A He_i center in 3C-SiC (space group F-43m, cubic) (in the lowest form on its migration path) was studied in DFT (r2SCAN) (remark: not checked against measurements), where its triply degenerate eigenvalue of the elastic dipole tensor (q = 0, > 0 for dilatation of the crystal) equals 5.5 eV.
Within DFT (r2SCAN), a Co_Al center in CsCl-type RuAl (remark: not checked against measurements) is found to have a principal value of the isotropic elastic dipole tensor, P (positive = expansive) of -1.5 eV.
A Mg_i center in Ge (in the lowest form on its migration path) was studied in DFT (r2SCAN) (remark: this method missed its lab check), where its elastic dipole P at charge +2, Fermi level at the valence band maximum, with P_ij = P δ_ij (positive for expansion of the host) equals 8.9 eV.
Within DFT (PBEsol), a Sn_Ta center in rock salt TaC (space group Fm-3m, cubic) (remark: not checked against measurements) is found to have a principal value of the isotropic elastic dipole tensor, P (positive = expansive) of 9.0 eV.